Formula, Case, Theory, Remark, ¹⁷O NMR quadrupolar coupling parameter C_Q [MHz]
amorphous InGaZnO4, "O atom (bonded to 4 In; 3.58 Å from the defect) at interstitial H (charge -1; as a hydroxyl; nearest metals Ga at 2.3 Å, In at 2.4 Å, Ga at 2.4 Å, Ga at 2.6 Å and In at 3.0 Å)", LAK on r2SCAN geometries, "such values missed their lab check; a learned potential made the glass; metals trap two of the electrons, and in HSE06 such forms are almost never as stable as charge +1; includes a lasting rearrangement of the glass", -1.89